Al4Cu2CoIr in No. 35, substitutional iron impurity at the cobalt site (Fe(Co)), 1-in-4 replacement by GGA-PBE => substitution energy 0.33 eV
Cd2EuAs2 in No. 164, substitutional yttrium impurity at the europium site (Y(Eu)), 1-in-6 replacement by GGA-PBEsol => lattice constant a 4.423 Å, lattice constant c 7.014 Å, mean distance from the doped site to its 6 nearest neighbours 2.991 Å, change in volume per atom -0.763 %
AlGaSc2S6 in No. 146 by MACE-MPA-0 (machine-learned potential) => formation energy -1.28 eV/atom
Al3Ni2Pt in No. 65 by GGA-PBEsol => density of states within about 0.2 eV of the Fermi level 0.384 states/eV per atom